amorphous InGaO_x (In/Ga = 1/5), O atom (bonded to 2 In and 1 Ga; 2.81 Å from the defect) at an O vacancy holding one H (charge -1; as H on metal; the missing O was bonded to 1 In and 3 Ga; nearest metals Ga at 1.5 Å, Ga at 2.1 Å, Ga at 2.1 Å, In at 2.3 Å and In at 3.5 Å); r2SCAN (remark: not checked against measurements; a learned potential made the glass; metals trap two of the electrons, and in HSE06 such forms are almost never as stable as charge +1; without the cell's charged background, about 0.2 eV higher per unit of positive charge; with the core hole its sign may differ); initial-state O 1s binding energy relative to the average for oxygen in the defect-free film -0.32 eV; initial-state O 1s core-level shift (CLS) from the same atom's binding energy in the pristine structure 0.02 eV
amorphous InGaZnO_x (In/Ga/Zn molar ratio 3/1/2), O atom (bonded to 2 In and 2 Zn; 3.58 Å from the defect) at an O vacancy holding two H (charge +2; as one H on metal and a hydroxyl; the missing O was bonded to 2 In, 1 Ga and 1 Zn; nearest metals In at 2.0 Å, In at 2.2 Å, Ga at 2.2 Å, Zn at 2.9 Å and Ga at 3.4 Å); r2SCAN (remark: not checked against measurements; a learned potential made the glass; without the cell's charged background, about 0.2 eV higher per unit of positive charge; with the core hole its sign may differ); initial-state O 1s binding energy relative to the average for oxygen in the defect-free film 0.38 eV; initial-state O 1s core-level shift (CLS) from the same atom's binding energy in the pristine structure 0.00 eV
H<sub>2</sub>O<sub>2</sub>-induced Ge–Ge bond oxidation in a GeF<sub>3</sub>-GeH<sub>3</sub> cluster modeling elemental Ge under aqueous conditions, 3 additional explicit water molecules, 1 M etchant, stepwise oxidation; ωB97M-V/SMD//B3LYP-D4 (remark: this method missed its lab check); ΔG<sub>RC</sub> relative to isolated reactants (T = 25 °C) 23.1 kJ/mol; Gibbs free energy of TS1 (Ge–O formation, Ge–Ge cleavage and H transfer) relative to the separated reactants at 25 °C 38.7 kJ/mol; Gibbs energy of the first intermediate relative to the separated reactants (with the bond broken and nothing in its place, 25 °C) 16.2 kJ/mol; G<sub>rel</sub> of Int2 (bond cleaved without replacement, T = 25 °C, isolated reactants as zero) 18.8 kJ/mol; Gibbs energy of the third intermediate relative to the separated reactants (with the bond broken and nothing in its place, 25 °C) 15.5 kJ/mol; Gibbs energy of the fourth transition state relative to the separated reactants (Ge-O forms, O-O breaks and H transfer, 25 °C) 88.1 kJ/mol
the aqueous cleavage of the Si-N bond of Si(NH2)F2-NHSiH3 (a cluster model of silicon nitride) by H3PO4, 3 further explicit waters, etchant at 1 mol/L, associative path; PBE0-D3(BJ)/SMD//B3LYP-D4 (remark: this method missed its lab check; the change with temperature is unreliable; probably overstates the barrier, as another protonated group would leave first; ωB97M-V's Si-N barriers are far below those from measured etch rates); per-bond log10 TST rate (rate in s⁻¹) for 1 M etchant at T = 80 °C 6.9; per-bond log10 TST rate (rate in s⁻¹) for 1 M etchant at T = 160 °C 6.3
Al(111) with one Al atom 4.7 Å below the surface replaced by Ag; r2SCAN+rVV10 on rescaled rev-vdW-DF2 geometries (remark: the same calculation in rev-vdW-DF2 missed its lab check on pure metals); substitutional formation energy E<sub>form</sub> (Ag supplied by solid silver, Al removed to solid aluminum) 0.31 eV
gas-phase reaction Mn(triaz)2 → Mn(triaz) + triaz, triaz: 1,3-diisopropyltriazenido; a collision-limit estimate on r2SCAN-D4//PBE0-D3(BJ) (remark: not checked against measurements); log10 of an upper bound on the high-pressure rate constant in s⁻¹ at 200 °C -18.8; log10 of an upper bound on the high-pressure rate constant in s⁻¹ at 300 °C -11.8; log10 of an upper bound on the high-pressure rate constant in s⁻¹ at 400 °C -6.9
amorphous InGaZnO_x (In/Ga/Zn molar ratio 1/3/2), O atom (bonded to 3 Ga; 2.71 Å from the defect) at an O vacancy holding two H (charge +2; as one H on metal and a hydroxyl; the missing O was bonded to 2 Ga and 1 Zn; nearest metals Ga at 1.9 Å, Ga at 2.0 Å, Zn at 2.9 Å, Ga at 3.3 Å and Ga at 3.3 Å); LAK on r2SCAN geometries (remark: such values missed their lab check; a learned potential made the glass); ¹⁷O quadrupole coupling C_Q (eQV_zz/h) 5.75 MHz
amorphous HfAl2O5, reaction Al-O + NH3 → Al-NH2 + H-O of one molecule with one Al-O bond, at one 1.83 Å bond picked for a low transition state and for a low product, with the attacked Al bonded to 4 O, and the leaving O to 2 Al and 1 Hf at angles of 109° and 132° to the bond; PBE0-D3(BJ) on r2SCAN+rVV10 geometries (remark: a learned potential made the glass); calculated Γ-point band gap of the cell before the molecule is introduced 6.58 eV; calculated supercell band gap at Γ with the unreacted molecule nearby 6.68 eV; calculated E<sub>g</sub> (Γ point, TS) 6.73 eV; calculated supercell band gap at Γ in the product state 6.75 eV
hexagonal wurtzite GaN with a cation-site Mg fraction of 8.33% and an anion-site O fraction of 8.33%, zero stress, single Ga<sub>44</sub>Mg<sub>4</sub>N<sub>44</sub>O<sub>4</sub> SQS, homogeneous polarization switching via the nonpolar h-BN-like phase; LDA; ½ΔP on switching, c-axis component 130.7 μC cm⁻²
PtAl [P213], 0.2 at.% excess Al; RPBE + dilute-defect thermodynamics (remark: the same calculation in r2SCAN missed its lab check on diffusion in compounds); sum of effective vacancy formation energy and migration energy for diffusion via Al vacancies at 300 °C 3.53 eV; sum of effective vacancy formation energy and migration energy for diffusion via Pt vacancies at 300 °C 2.42 eV; Arrhenius activation energy of Al antisite-vacancy pair diffusion at 300 °C, including defect formation and migration 2.43 eV; Arrhenius activation energy of Pt antisite-vacancy pair diffusion at 300 °C, including defect formation and migration 6.98 eV; total effective activation energy Q for diffusion by Al_i at 300 °C, sum of interstitial formation and migration terms 3.64 eV; total effective activation energy Q for diffusion by Pt_i at 300 °C, sum of interstitial formation and migration terms 5.66 eV
a-SiO<sub>2</sub> (1 OH per 6 Si, Si<sub>36</sub>O<sub>75</sub>H<sub>6</sub> supercell), one HCl molecule; PBE0-D3(BJ) on r2SCAN+rVV10 geometries (remark: not checked against measurements; the glass is a bond-switching model); ΔE<sub>sol</sub> (free gas → lowest-energy site, negative if exothermic, median over 5 cells) -0.46 eV
supported W_3 cluster on bare α-Al<sub>2</sub>O<sub>3</sub>(0001), most favorable adsorption geometry found, cluster unreacted with the surface; PBEsol (remark: the same calculation in r2SCAN+rVV10 missed its lab check; the flat form isn't level); E<sub>b</sub>/n relative to isolated adatoms (positive = attractive) 2.87 eV; adatom detachment energy (one atom, final state an isolated adatom) 4.91 eV; per-atom energy with the bulk metal as zero 3.73 eV; mean adsorption energy per atom relative to free atoms (positive = exothermic) 5.41 eV